Simulation summary

According to r2SCAN+rVV10, the reaction Ru(EtCp)(dmpd) → C14H19Ru* + H* (by C-H scission; Ru(EtCp)(dmpd) = (2,4-dimethylpentadienyl)(ethylcyclopentadienyl)ruthenium) at a full inhibitor layer of pyridine (bound by pyridine → pyridine*; 2.5 per nm²) on clean ruthenium (0001) surface (A = 1.57 nm² per cell) has a q_Bader of the reacting Ru atom at the transition state of 0.10 e, a q_Bader of the reacting C atom at the transition state of -0.25 e and a q_Bader of the reacting H atom at the transition state of -0.03 e.